Simulation summary

DFT-PBEsol predicts that a P-on-N substitution in tetragonal La2PtN2 (I4/mmm) (1 in 10) has an energy of substitution of 1.05 eV.
DFT-r2SCAN predicts that a Sn-on-Sb substitution in trigonal Pd2SbTe3 (P-3) (1 in 6) has an energy of substitution of -0.15 eV.
DFT-PBEsol gives orthorhombic ZrFeOs2B2 (Cmmm) an average distance between Os and its 4 nearest neighbours of 2.173 angstrom.
DFT-PBEsol gives monoclinic K4AuCuAsP (Cm) a mean atomic volume of 27.0 A^3/atom.
AM05 gives a Cl-on-Te substitution in tetragonal Pd7SnP2Te2 (I4/mmm) (1 in 4) (remark: doubtful: the average over energy may be far from the value at the Fermi level itself, and can even change the other way) a DOS near E_F (about ±0.4 eV) of 0.401 states/eV per atom.
DFT-r2SCAN gives the monoclinic Sc3Zn4Al2 (010) surface (C2/m) (4.3 Å film) (remark: doubtful: the cells may differ in a second way, such as a distortion that only some of them made, so their differences needn't come from the stated change) a shortest interatomic distance d_min of 2.562 angstrom.
rev-vdW-DF2 predicts that Hf2Ta3Nb2C7 (I4mm) has a DOS near E_F (about ±0.4 eV) of 0.301 states/eV per atom.
DFT-r2SCAN gives the monoclinic CsHgBrI2 (010) surface (P2_1/m) (13.4 Å film) an IP of 6.30 eV.
DFT-r2SCAN predicts that a neutral Ga vacancy in tetragonal Hf2Pd2Cu2InGa (P-4m2) (32-atom cell) has an average outward displacement of the defect's nearest neighbors of -0.046 angstrom and a largest displacement magnitude among host-lattice atoms of 0.059 angstrom.
DFT-r2SCAN predicts that a (111)-oriented slab of Y6Al2C (about 11 Å thick (on the ordered crystal's own axes), with Ga for the outermost Al) has a work function of 3.62 eV.
DFT-PBEsol gives VPd8 (I4/mmm) a DOS near E_F (about ±0.4 eV) of 1.032 states/eV per atom.
DFT-r2SCAN predicts that a (10-10)-oriented slab of CaPtAl (about 12 Å thick (on the ordered crystal's own axes), with Mg for the outermost Ca) (remark: doubtful) has a DOS near E_F (about ±0.2 eV) of 0.402 states/eV per atom.
TM gives the (010) surface of CaMgAuIn (Cmc21) (10.4 Å film) a DOS near E_F (about ±0.2 eV) of 0.535 states/eV per atom.
r2SCAN+D4 predicts that a neutral Fr vacancy in FrNa2P (Pmmn) (32-atom cell, from the pure elements) has an energy of formation of 1.66 eV.
DFT-r2SCAN gives a neutral Tl vacancy in CsCl-type SmTl (32-atom cell) a DOS near E_F (about ±0.4 eV) of 2.611 states/eV per atom, a spin polarization around the Fermi energy of 78.90 % and a maximum site-projected spin moment of 5.761 μ_B.
DFT-PBEsol predicts that a Na-on-Ge substitution in half-Heusler TiPtGe (F-43m) (1 in 8) (remark: doubtful) has a total magnetization of the cell of 1.074 μ_B.
DFT-HSE06 gives the orthorhombic MgPd6Zn5 (010) surface (Cmmm) (12.3 Å film) a DOS near E_F (about ±0.2 eV) of 0.313 states/eV per atom.
DFT-PBEsol gives a (001)-oriented slab of LaRhAl2 (about 11 Å thick (on the ordered crystal's own axes), with Sn for the outermost Al) a DOS near E_F (about ±0.2 eV) of 0.708 states/eV per atom.
HISS gives monoclinic Hf2Zr4Nb2CN7 (Cm) (far pair) (remark: doubtful: it includes the strain energy of another functional's geometry) an energy of the pair relative to the two isolated defects of -0.050 eV.
sX-LDA gives the (100) surface of CaY2As2 (P4/mbm) (7.8 Å film) (remark: doubtful: the gap is so narrow that the bands may be crossed or inverted) a theoretical lowest direct bandgap of 0.130 eV.
BEEF-vdW predicts that the rhombohedral AgIn12Bi6 (10-11) surface (R-3) (16.2 Å film) has a work function of 4.07 eV.
r2SCAN+SOC gives the monoclinic Hf2Mo3Si4 (010) surface (P2_1/c) (10.0 Å film) a DOS near E_F (about ±0.2 eV) of 0.485 states/eV per atom.
HSEsol+SOC predicts that the hexagonal indium(I) selenide (0001) surface (P6_3/mmc) (16.9 Å film) has a work function of 3.47 eV.
MACE-MPA-0 (machine-learned potential) predicts that monoclinic MgCd3Zn2Te6 (Cm) has a ΔH_f of -0.55 eV/atom.